Calculated properties

| crystal | system | method | remark | 0 K thermochemical threshold energy [eV] |
|---|---|---|---|---|
| gas-phase dissociative electron attachment e⁻ + Zr(tBu)Cl3 → ZrCl3⁻ + tBu | - | ωB97M-V//ωB97X-D3(BJ) | not checked against measurements; a ground state's spin is unsure | 1.19 |
| gas-phase ion-pair formation e⁻ + GeEt2Cl2 → GeEtCl2⁻ + C2H5⁺ + e⁻ | - | PBE0-D3(BJ)//ωB97X-D3(BJ) | not checked against measurements | 8.53 |
| gas-phase dissociative electron attachment e⁻ + RuCpH → RuCp⁻ + H | - | B2GP-PLYP-D3(BJ)//ωB97X-D3(BJ) | not checked against measurements; a ground state's spin is unsure | 2.78 |
| gas-phase dissociative electron attachment e⁻ + GeMe2F → GeMe2⁻ + F | - | CCSD(T)//ωB97X-D3(BJ) | not checked against measurements | 3.81 |
| gas-phase dissociative ionization e⁻ + SiMe2(OMe)2 → SiMe(OMe)2 + CH3⁺ + 2 e⁻ | - | B2GP-PLYP-D3(BJ)//ωB97X-D3(BJ) | not checked against measurements | 13.76 |
| gas-phase dissociative electron attachment e⁻ + c-C3F6 → C3F5 (SMILES F[C]1C(F)(F)C1(F)F) + F⁻ | parent molecule: hexafluorocyclopropane | PBE0-D3(BJ)//ωB97X-D3(BJ) | not checked against measurements | 1.62 |
| reaction GaH$_{2}$(OH$_{2}$)(g) + e⁻ → GaH(OH$_{2}$)⁺(g) + H⁻(g) + e⁻ | - | PBE0-D3(BJ)//ωB97X-D3(BJ) | not checked against measurements | 8.47 |
| gas-phase ion-pair formation e⁻ + dmamp → (CH3)2NCH2C(O)CH3⁺ + CH3⁻ + e⁻ | parent molecule: 1-dimethylamino-2-methyl-2-propoxyl radical | PBE0-D3(BJ)//ωB97X-D3(BJ) | not checked against measurements | 7.84 |
| the gas-phase ion-pair formation e⁻ + ZrOCl2 → ZrOCl⁺ + Cl⁻ + e⁻ | - | CCSD(T)//ωB97X-D3(BJ) | not checked against measurements | 8.71 |
| the gas-phase dissociative electron attachment e⁻ + YCl3(PH3) → YCl2(PH3)⁻ (as loosely held pieces) + Cl | - | CCSD(T)//ωB97X-D3(BJ) | not checked against measurements; a ground state's spin is unsure | 4.41 |
| the gas-phase ion-pair formation e⁻ + MoO2Cl(OMe) → MoO2Cl⁻ + OCH3⁺ (rearranged) + e⁻ | - | B2GP-PLYP-D3(BJ)//ωB97X-D3(BJ) | not checked against measurements; a ground state's spin is unsure | 9.25 |
| the gas-phase dissociative electron attachment e⁻ + tBuOH → OtBu⁻ + H | parent molecule: tert-butanol | PBE0-D3(BJ)//ωB97X-D3(BJ) | not checked against measurements | 2.63 |